Calculated properties

compound & space group & system & method & remark & result \\
\hline
hexagonal Hf & No. 194 & Cl bound to a monovacancy, Cl next to 5 Hf & r2SCAN+rVV10 on rescaled r2SCAN geometries & not checked against measurements & binding energy E$_b$ between the vacancy and the Cl interstitial (zero-point vibrations omitted, positive if binding is favourable) 1.15 eV; Cl–vacancy binding energy (relative to interstitial Cl, positive for attraction, with r2SCAN ZPE correction) 1.16 eV \\
cubic TiC & No. 225 & V_C–Cl complex, Cl next to 6 Ti and 12 C & r2SCAN & not checked against measurements; the lowest interstitial has a host atom off its site, which may take a high barrier to reach & binding energy E$_b$ between the vacancy and the Cl interstitial (zero-point vibrations omitted, positive if binding is favourable) 4.18 eV; binding energy E$_b$ between the vacancy and the Cl interstitial (zero-point vibrations included, positive if binding is favourable) 4.18 eV \\
CoSi & P213 & Cl trapped at a vacancy of Si, Cl next to 7 Co and 3 Si & RPBE on rescaled r2SCAN geometries & not checked against measurements; the small cell strains the interstitial, raising its energy & binding energy E$_b$ between the vacancy and the Cl interstitial (zero-point vibrations omitted, positive if binding is favourable) 6.28 eV; Cl–vacancy binding energy (relative to interstitial Cl, positive for attraction, with r2SCAN ZPE correction) 6.31 eV \\
Nb2N & P-31m & Cl trapped at a vacancy of Nb, Cl next to 5 Nb and 4 N & r2SCAN+rVV10 on rescaled r2SCAN geometries & not checked against measurements; the lowest interstitial has a host atom off its site, which may take a high barrier to reach; in the undisturbed crystal it would dissolve less, bind to vacancies more strongly and perhaps move faster & binding energy E$_b$ between the vacancy and the Cl interstitial (zero-point vibrations omitted, positive if binding is favourable) 3.88 eV; Cl–vacancy binding energy (relative to interstitial Cl, positive for attraction, with r2SCAN ZPE correction) 3.90 eV \\